We ran r2SCAN+rVV10//rev-vdW-DF2 on the fragmentation of surface-bound Rh(acac)(CO) into Rh(CO) and acac adsorbates on rhodium (111) (acac: acetylacetonate) (remark: this method puts whole depositions too far uphill; the slab's lower magnetic state isn't used) and found that its reaction energy (each species adsorbed separately) is 0.48 eV. We ran rev-vdW-DF2 on the reaction NH2NH* → NHNH* + H* on W(110) (remark: not checked against measurements) and found that its reaction energy (each species adsorbed separately) is -0.81 eV. We ran rev-vdW-DF2 on Mo–O bond scission of MoO* to Mo* + O* over Mo(111) (remark: this method puts whole depositions too far uphill) and found that its reaction energy (each species adsorbed separately) is 0.19 eV. When the reaction H* + H* → H2(g) (recombinative desorption) at neighbouring atoms of two dimers in one row (Si-H and Si-H) on otherwise clean Si(001)-2×1, calculated in a cell of four dimers (1.18 nm² slab cell) is calculated with rev-vdW-DF2//r2SCAN+rVV10 (remark: not checked against measurements; a bare dimer is flat rather than buckled in some state; a state with two lone dangling bonds may have a lower, spin-polarized form), the reaction energy (to the separated products) is 1.52 eV and the reaction energy (to the adsorbed products, before desorption) is 1.94 eV. We ran optB88-vdW//rev-vdW-DF2 on loss of one F atom from adsorbed SiClF₂ to the surface, forming SiClF* and F*, on Si-terminated MoSi₂(112) in the tetragonal phase (remark: not checked against measurements) and found that its reaction energy (each species adsorbed separately) is -0.04 eV. We ran RPBE//rev-vdW-DF2 on the reaction Ir(acac)3* → Ir(acac)2* + acac* on Si-terminated IrSi(011) (axes b < a < c) (acac: acetylacetonate) (remark: this method puts whole depositions too far uphill) and found that its reaction energy (each species adsorbed separately) is -2.54 eV. When the reaction O-H* + HfCp(NMe2)3 → O-Hf(C5H5)(NMe2)2* + HNMe2 (HfCp(NMe2)3 = (cyclopentadienyl)tris(dimethylamido)hafnium) at a full inhibitor layer of 1,3-dimethylimidazol-2-ylidene (bound by IMe + H* → C5H9N2*; 0.7 per nm²) on amorphous SiO₂ surface bearing 4.1 OH groups per nm² (lateral cell area: 1.45 nm²) is calculated with rev-vdW-DF2//r2SCAN+rVV10 (remark: not checked against measurements; one patch of a glass that a learned potential made; the slab has a lower form), the reaction energy (from the separated reactants to the adsorbed products) is -1.91 eV. We ran RPBE//rev-vdW-DF2 on the surface reaction CHCHCHCHCHO(ads) + O(ads) → CHCHCHCCHO(ads) + OH(ads) on Cu(111) (remark: not checked against measurements) and found that its reaction energy (each species adsorbed separately) is -0.20 eV. When dissociation of adsorbed Ru(cyclo[C(CHCH₃)CHCHCHCH]) into Ru* and cyclo[C(CHCH₃)CHCHCHCH]* on Ru(0001) is calculated with RPBE//rev-vdW-DF2 (remark: this method puts whole depositions too far uphill), the reaction energy (each species adsorbed separately) is -0.56 eV. When the reaction PH3* → PH2* + H* on Co/Si-terminated CoSi(100) is calculated with r2SCAN+rVV10//rev-vdW-DF2 (remark: not checked against measurements; the slab's lower magnetic state isn't used), the reaction energy (each species adsorbed separately) is 0.16 eV. We ran RPBE//rev-vdW-DF2 on the decomposition of AlH(CH₃)₂* to Al(CH₃)₂* + H* on the Al/Ni termination of NiAl(110) in the presence of preadsorbed aluminum (12.8 atoms/nm²) (simulation cell of 0.94 nm² in the surface plane) (remark: this method puts whole depositions too far uphill; an adsorbed state may be short-lived) and found that its reaction energy (each species adsorbed separately) is 0.30 eV. When the reaction Mo(NH)(CO)* → MoN(CO)* + H* on Mo/N-terminated β-Mo2N(001) is calculated with optB88-vdW//rev-vdW-DF2 (remark: this method puts whole depositions too far uphill), the reaction energy (each species adsorbed separately) is 0.25 eV. When the reaction O-H* + Hf(MeCp)2Me(OMe) → O-Hf(MeCp)2Me* + MeOH (Hf(MeCp)2Me(OMe) = methoxo(methyl)bis(methylcyclopentadienyl)hafnium) at a full inhibitor layer of butanethiol (bound by BuSH + OH* → C4H9S* + H2O; 3.3 per nm²) on amorphous HfO₂ surface bearing 6.7 OH groups per nm² (lateral cell area: 1.19 nm²) is calculated with HSE06-D3(BJ)//r2SCAN+rVV10 (remark: not checked against measurements; a surface atom is drawn up, over an unknown barrier; one patch of a glass that a learned potential made), the reaction energy (from the separated reactants to the adsorbed products) is 0.59 eV. We ran PBE0-D3(BJ) on r2SCAN+rVV10 geometries on the reaction Si-O + H2 → Si-H + H-O of one molecule with one Si-O bond in OSG (SiCOH) with one methyl group per three Si atoms (modeled as Si₃₀C₁₀O₅₅H₃₀) (lowest value found among bonds of this type) (remark: the same calculation in r2SCAN+rVV10 missed its lab check on reaction energies; the glass is a bond-switching model) and found that its reaction energy (from the free gas and the empty glass, negative if favourable) is 0.58 eV. We ran rev-vdW-DF2 on Cl* + NH₃* → HCl* + NH₂* on Si-terminated TaSi₂(101̄2) (remark: not checked against measurements) and found that its reaction energy (each species adsorbed separately) is 0.76 eV. We ran rev-vdW-DF2//r2SCAN+rVV10 on the reaction P (second layer) + Ge (top layer) → P (top layer) + Ge (second layer) (direct exchange between the top two layers; the two bonded atoms swap places directly, with no adatom or vacancy to help) on clean Si(001)-2×1, with its top layer of Ge (2.36 nm² cell) (remark: not checked against measurements) and found that its reaction energy is -0.01 eV. We ran rev-vdW-DF2//r2SCAN+rVV10 on the etch step (*N)3Si(NH2) + HF(g) + H2O(g) → (*N)2SiF(NH2) + *NH + H2O(g) (HF breaking the Si-N back bond, with H2O as the proton's relay) on amorphous Si₃N₄ functionalized with NH₂ (4.3/nm²) and NH (4.3/nm²) (scission of the 1.77 Å bond at the Si with starting Si-N bonds of 1.72, 1.75, 1.77 and 1.77 Å, in-plane cell area 1.16 nm²) (remark: not checked against measurements; its edge-sharing tetrahedra may be unusually reactive; one patch of a glass that a learned potential made; one site of one small amorphous model; the surface is metastable, as it has a lower form) and found that its reaction energy (from the separated reactants to the separated products) is -1.04 eV, its reaction energy (from the separated reactants to the adsorbed products, before desorption) is -1.45 eV and its desorption energy of the gaseous product is 0.41 eV. We ran rev-vdW-DF2 on the reaction CHNH* → CNH* + H* on Ni/Si-terminated NiSi(111) (remark: not checked against measurements) and found that its reaction energy (each species adsorbed separately) is 0.42 eV. When the reaction Ge-H* + Ge2H6 → Ge-GeH2(GeH3)* + H2 on dimerized Ge(100)-(2×1) surface saturated with one H atom per dimer atom (lateral cell area: 1.28 nm²) is calculated with optB88-vdW//r2SCAN+rVV10 (remark: not checked against measurements), the reaction energy (from the separated reactants to the adsorbed products) is -0.80 eV, the reaction energy (from the separated reactants to the separated products) is -0.76 eV and the desorption energy of the gaseous product is 0.04 eV. When the reaction Si-N + NH3 → Si-NH2 + H-N of one molecule with one Si-N bond in hydrogenated amorphous silicon carbonitride (SiCN:H) with 39% H (modelled as Si36N22C28H54) (at one 1.77 Å bond picked as typical, with the attacked Si bonded to 1 N and 3 C, and the leaving N to 3 Si at angles of 113° and 119° to the bond) is calculated with r2SCAN on r2SCAN+rVV10 geometries (remark: the same calculation in r2SCAN+rVV10 missed its lab check on reaction energies; the glass is a bond-switching model), the reaction energy (from the free gas and the empty glass, negative if favourable) is 1.38 eV. We ran rev-vdW-DF2 on the reaction Al(C2H5)3* + TiCpCl3* → Al(C2H5)3Cl* + TiCpCl2* on Al-terminated γ-TiAl(110) (remark: this method puts whole depositions too far uphill) and found that its reaction energy (each species adsorbed separately) is -0.84 eV. We ran r2SCAN+rVV10//rev-vdW-DF2 on the decomposition of surface-bound H₂ to 2 surface-bound hydrogen atoms on Ir(111) already carrying 16.5 Si per nm² (simulation cell of 1.03 nm² in the surface plane) (remark: not checked against measurements; the surface itself rearranges; the layer has a lower arrangement that the search missed; the layer is metastable) and found that its reaction energy (each species adsorbed separately) is -1.40 eV. We ran optB88-vdW//rev-vdW-DF2 on the reaction Ti(CH3CH(CH3)O)3(CH3C(CH3)O)* → Ti(CH3CH(CH3)O)3* + CH3C(CH3)O* on N/Ti-terminated TiN(100) (remark: this method puts whole depositions too far uphill) and found that its reaction energy (each species adsorbed separately) is 1.28 eV. We ran r2SCAN+rVV10//rev-vdW-DF2 on the reaction Al(acac)* → Al* + acac* on Al-terminated RuAl(100) (acac: acetylacetonate) (remark: this method puts whole depositions too far uphill) and found that its reaction energy (each species adsorbed separately) is 1.17 eV. We ran r2SCAN+rVV10//rev-vdW-DF2 on H atom transfer from adsorbed CH₃C to the Si-terminated Mo₃Si(110) surface, leaving CH₂C* (remark: not checked against measurements) and found that its reaction energy (each species adsorbed separately) is 0.27 eV. We ran HSE06-D3(BJ)//r2SCAN+rVV10 on the etch step HF(g) → F (on 1 Ti) + H (on 1 O) (HF splitting its H-F bond, starting over Ti and O) on bare TiO₂ anatase (001) (lateral cell area of 1.28 nm²) (remark: not checked against measurements) and found that its reaction energy (from the separated reactants to the product) is -2.69 eV. When the reaction Al(MeCp)Cl* → AlCl* + (MeCp)* on Al/Sc-terminated Al3Sc(111) is calculated with rev-vdW-DF2 (remark: this method puts whole depositions too far uphill), the reaction energy (each species adsorbed separately) is -0.55 eV. When the H-elimination step cyclo[C(CH₂CH₃)CH₂CH₂CH₂CH]* → cyclo[C(CH₂CH₃)CH₂CH₂CHCH]* + H* on an IrAl(110) slab with Al/Ir termination is calculated with RPBE//rev-vdW-DF2 (remark: not checked against measurements), the reaction energy (each species adsorbed separately) is -0.05 eV. We ran optB88-vdW//r2SCAN+rVV10 on the reaction [C6H6N]* + Ru(tmm)(CO)3 → [C6H6N]Ru(tmm)(CO)2* + CO (Ru(tmm)(CO)3 = tricarbonyl(trimethylenemethane)ruthenium) at a full inhibitor layer of aniline (bound by aniline + OH* → C6H6N* + H2O; 2.3 per nm²) on hydroxylated monoclinic ZrO₂(1̄11) with 4.5 bridging OH nm⁻² (lateral cell area: 1.33 nm²) (remark: not checked against measurements) and found that its reaction energy (from the separated reactants to the adsorbed products) is 0.49 eV. When the reaction Al(C2H5)I* → AlI* + C2H5* on Al-terminated Al3Ta(110) is calculated with RPBE//rev-vdW-DF2 (remark: this method puts whole depositions too far uphill; the surface itself rearranges), the reaction energy (each species adsorbed separately) is 0.53 eV. We ran rev-vdW-DF2 on the surface reaction CH₃N(CH₃)CH₂C(CH₂)O* → CH₃N(CH₃)CHC(CH₂)O* + H* on the Ni-terminated δ-Ni₂Si(100) surface (axes b < a < c) (remark: not checked against measurements) and found that its reaction energy (each species adsorbed separately) is 0.41 eV. When Ta(CH₃)₂NCl₂* dissociation into Ta(CH₃)₂Cl₂* and N* on the N-terminated ε-TaN(101̄1) surface is calculated with RPBE//rev-vdW-DF2 (remark: this method puts whole depositions too far uphill), the reaction energy (each species adsorbed separately) is 0.52 eV.